Simulation summary

Crystal & Symmetry & System & experiment & Method & Remark & Result \\
\hline
orthorhombic CaLaNiCu & Amm2, orthorhombic & (010) slab, 3.9 Å slab & - & r²SCAN & doubtful & density of states within about 0.2 eV of the Fermi level 0.795 states/eV per atom \\
orthorhombic PtTe$_{5}$ & Cmmm, orthorhombic & (100) slab, 4.1 Å slab & - & r²SCAN & doubtful & density of states within about 0.2 eV of the Fermi level 0.595 states/eV per atom \\
trigonal BaYPd$_{2}$Ga$_{2}$ & P$\bar{3}$m1, trigonal & (11$\bar{2}$0) slab, 4.5 Å slab & - & r²SCAN+SOC & - & density of states within about 0.2 eV of the Fermi level 0.835 states/eV per atom \\
Sc2SbSe & P-6m2 & - & - & r²SCAN+SOC & - & density of states within about 0.2 eV of the Fermi level 0.447 states/eV per atom; mean Fermi velocity 4.317 10⁵ m/s \\
rhombohedral Y$_{4}$RuIr$_{2}$ & R$\bar{3}$m, rhombohedral & - & - & HSE06 & - & density of states within about 0.2 eV of the Fermi level 0.405 states/eV per atom \\
Co & P6/mmm & - & Co (P63/mmc): ordered moment = 1.72 μB (for Co, 0 K, neutron diffraction) & r²SCAN & - & density of states within about 0.2 eV of the Fermi level 0.799 states/eV per atom; mean Fermi velocity 3.508 10⁵ m/s; spin polarisation near the Fermi level -67.85 %; largest spin moment on one atom 1.934 μB; orbital moment of the most magnetic element 0.070 μB \\
rhombohedral Cu$_{2}$Sn$_{3}$ & R$\bar{3}$c, rhombohedral & (0001) slab, 5.2 Å slab & - & GGA-PBEsol & - & density of states within about 0.2 eV of the Fermi level 0.477 states/eV per atom \\
MnAu$_{3}$ & - & (0001) film, roughly 9 Å in thickness, outermost Au sites occupied by Cu & - & r²SCAN & doubtful & density of states within about 0.2 eV of the Fermi level 0.393 states/eV per atom; spin polarisation near the Fermi level -3.12 % \\